DFT results

perovskite CaTiO3 with 2 Gd substituting for Ca and 1 Ca vacancy per 8 formula units, lowest-energy configuration found, zero stress, space group Pm, pseudocubic axes with a ≤ b ≤ c by DFT (PBEsol) (remark: not checked against measurements; the perovskite cell's tilts and polarity may come from its cation order) → average bond angle at the anions bridging octahedra 152.7 °, maximum absolute deviation of the lattice angles α, β, γ from 90° 1.3 °
perovskite cell of 8 SrTiO3 units with co-substitution of 1 Sr by Ca and 1 Ti by Zr, one special quasirandom structure, stress-free, space group P1, pseudo-cubic axes ordered a ≤ b ≤ c by DFT (PBEsol) (remark: not checked against measurements; the perovskite cell's tilts and polarity may come from its cation order) → average bond angle at the anions bridging octahedra 164.9 °
perovskite cell of 8 SrTiO3 units with co-substitution of 1 Sr by Ca and 1 Ti by Hf, one special quasirandom structure, stress-free, space group P1, pseudo-cubic axes ordered a ≤ b ≤ c by DFT (PBEsol) (remark: not checked against measurements; the perovskite cell's tilts and polarity may come from its cation order) → average bond angle at the anions bridging octahedra 165.2 °, maximum absolute deviation of the lattice angles α, β, γ from 90° 0.1 °